PBEsol predicts that Hf3 N8 Si3 (R3) (+4.5% biaxial strain parallel to (0001)) (remark: doubtful) has a hole effective mass (harmonic mean over directions) of 2.077 m₀.
r2SCAN gives ScPO4 (Cmcm) (remark: doubtful) a hole effective mass (harmonic mean over directions) of 1.872 m₀.
vdW-DF-cx predicts that CH3Cl3Sn (Pnma) (at 3 GPa) (remark: doubtful) has a hole effective mass (harmonic mean over directions) of 1.371 m₀.
r²SCAN+rVV10 gives Pt2 S3 Se3 Sn1 (P3m1) a hole effective mass (harmonic mean over directions) of 1.139 m₀.
r2SCAN gives Ga4 H4 Li3 Rb1 (Pm) (remark: doubtful) a hole effective mass (harmonic mean over directions) of 0.062 m₀.
r2SCAN gives Ce1 Cl6 Cs2 (Fm-3m) (remark: doubtful) a hole effective mass (harmonic mean over directions) of 2.278 m₀.
r²SCAN+D3(BJ) gives O3 S1 (P21/c) (ε_[001] = +2%, uniaxial) a hole effective mass (harmonic mean over directions) of 3.853 m₀, an E_strain of -0.125 meV per atom and a stress along the uniaxial loading direction (positive for tension) of 0.416 GPa.
PBEsol gives Bi1 Li9 Sb2 (Immm) (+0.75% biaxial strain parallel to (001)) a hole effective mass (harmonic mean over directions) of 0.259 m₀, an E_strain of 0.537 meV per atom and a ⟨σ∥⟩ (tension positive) of 0.645 GPa.